First-principles data

Within r²SCAN+rVV10, an O atom (bonded to C; O-C 1.14 Å; one of 2 alike) of intact adsorbed Co(CO)3(NO) on pristine (010) facet of Pnma NiSi (smallest lattice constant b) (areal coverage of 0.89 per square nanometer) (remark: the thin slab distorts; the surface is metastable, as it has a lower form; partly dissociated, with a bond stretched by over 18%; a bond of the surface opens) is found to have a vertical distance above the highest heavy atom of the adsorbate-free surface of 3.4 Å.
Within r²SCAN+rVV10, a Mo atom (in Cl3Mo; bonded to 3 Cl, and to 4 Si and 3 Co of the surface) of reacted MoCl5 (split into Cl3Mo (on Co and Si), Cl (on Co and Si) and Cl (on Si)) on adsorbate-free (111) surface of CoSi<sub>2</sub> with Si/Co/Si as its top three atomic layers (areal coverage of 0.91 per square nanometer) (remark: other products may be lower) is found to have a vertical distance above the highest heavy atom of the adsorbate-free surface of 0.9 Å.
Within r²SCAN+rVV10, a Co atom (in C5H5Co; bonded to 5 C, and to 2 Si and 2 Ti of the surface) of reacted CoCp(CO)2 (split into C5H5Co (on Si and Ti), CO (on Ti) and CO (on Si and Ti)) on bare, unpassivated (001) surface of the C54 polymorph of TiSi<sub>2</sub> (areal coverage of 0.64 per square nanometer) (remark: the thin slab distorts; the surface is metastable, as it has a lower form; other products may be lower) is found to have a vertical distance above the highest heavy atom of the adsorbate-free surface of 1.6 Å.
Within r²SCAN+rVV10, an O atom (in C5O5W; bonded to C, and to Ru of the surface; O-C 1.21 Å, O-surface Ru 2.28 Å) of reacted W(CO)6 (split into C5O5W (on Ru) and CO (on Ru)) on adsorbate-free Ru(0001) (areal coverage of 0.99 per square nanometer) (remark: other products may be lower) is found to have a vertical distance above the highest heavy atom of the adsorbate-free surface of 2.2 Å.